Simulation summary

RhZrAs [P4/nmm, tetragonal] was studied in HISS, where its cell volume per atom equals 19.6 A^3/atom.

Within MACE-MPA-0 (machine-learned potential), ZrCrIr6 [P4/mmm] is found to have a shear modulus (VRH average) of 173.5 GPa, a Young's modulus (Voigt–Reuss–Hill average) of 435.3 GPa, an elastic constant C11 of 530.3 GPa, an elastic constant C12 of 144.0 GPa, an elastic constant C13 of 210.6 GPa and an elastic constant C33 of 463.9 GPa.

Within DFT-LDA, Ta₄Au₃Co [P3̄m1, trigonal] is found to have a calculated E_gap of 0.00 eV.

NiPtBa₂O₆ [Fm3̄m, cubic] was studied in HSE12, where its maximum atom-resolved spin moment equals 1.767 Bohr magnetons.